Calculated properties

According to transition-state theory on RPBE with r2SCAN+rVV10's prefactor, Ag_1 on Cu(111) (remark: the same calculation in r2SCAN+rVV10 missed its lab check on barriers; only a scale, as the barrier is under 3 kT) has a rate constant k_hop(25 °C) per path, easiest direction of 2.9e+11 s⁻¹, a rate constant k_hop(100 °C) per path, easiest direction of 3.9e+11 s⁻¹, a rate constant k_hop(250 °C) per path, easiest direction of 5.4e+11 s⁻¹ and a rate constant k_hop(400 °C) per path, easiest direction of 6.5e+11 s⁻¹.